Simulation summary

DFT-PBEsol gives Ir3CuAl6 (space group P3m1, No. 156) (biaxially strained by -1% in the (0001) plane) a density of states within about 0.2 eV of the Fermi energy of 0.379 states/eV per atom, an E_strained − E_unstrained of 2.912 meV atom⁻¹ and a mean in-plane stress (negative in compression) of -3.041 GPa.
DFT-r2SCAN gives Ba2Sc2O5 (space group P4/mmm, No. 123) (pressure: 3 GPa) (remark: doubtful) a hole effective mass (harmonic mean over directions) of 1.197 m_0.